According to r²SCAN+rVV10, AuInSe2 (I-42m) (at 300 K) has a cubic forces at classical thermal displacements percent of harmonic of 21, a four phonon percent of heat carrying phonons scattering of 13 and a tunnelling percent of conductivity of 6.